Simulation summary

compound; symmetry; functional; remark; result; experiment
indium orthophosphate (InPO4); F-43m; GGA-PBEsol; -; "lowest optical phonon at the zone centre (negative if imaginary) -123.5 cm⁻¹; mean electronic relative permittivity 2.169; long-wavelength refractive index (mean over directions) 1.473; birefringence (extraordinary less ordinary index) 0.000"; InPO4 (orthorhombic, Cmcm): refractive index 1.623 (greatest principal value)
lanthanum niobium selenide (LaNbSe4); C2/c; r²SCAN; doubtful: the gap is so narrow that the bands may be inverted; hole mass (harmonic mean over directions) 0.335 m_e; -
Ta2SiGe; P2/m; vdW-DF2; -; "density of states within about 0.2 eV of the Fermi level 0.482 states/eV per atom; mean Fermi velocity 6.587 10⁵ m/s"; -
HfMoS4; R3m; r2SCAN+D3(BJ); -; lowest optical phonon at the zone centre (negative if imaginary) 26.18 cm⁻¹; -